First-principles data

Formula	System	Theory	Remark	Intrinsic E$_c$ from the steepest slope of the path (forward) [MV/cm]	Intrinsic coercive field from max. dE/dP along the path, backward switching [MV/cm]
Ga-doped polar orthorhombic ZrO$_2$ (Pca2₁) with Ga on 6.25% of cation sites and charge-compensating vacancies on 1.56% of O sites	(001) film, -3% biaxial strain, Zr$_{30}$Ga$_2$O$_{63}$ SQS cell, homogeneous polarization switching via the tetragonal phase	LDA	the same calculation in r2SCAN+rVV10 missed its lab check; real films switch at far lower fields	13.6	8.9
Pca2₁ ZrO$_2$ with Sc on 12.5% and Mo on 6.25% of the cation sites	fully relaxed, one Zr$_{26}$Sc$_4$Mo$_2$O$_{64}$ SQS, uniform switching through the tetragonal P4_2/nmc structure	r²SCAN	the same calculation in r2SCAN+rVV10 missed its lab check; real films switch at far lower fields	6.1	6.1